Simulation summary

DD-PBE0 on HSE06 geometries gives N replacing O paired with a missing O atom (NO–VO) in monoclinic ZrO2 (P21/c) (charge 0, spin 1/2, on the O site with 4 Zr at a mean 2.21 Å and the O site with 3 Zr at a mean 2.09 Å, about C1 symmetry, nucleus: Zr with 5 O at 2.09 to 2.18 Å and 1 N at 2.12 Å, 4.14 Å from the atom with the most spin) (remark: hardly checked against measurements for such a metal; the orbital term is left out, and may be large; the isotropic part lacks core polarization) an axial ⁹¹Zr hyperfine coupling b (A∥ = a + 2b) of -7.10 MHz.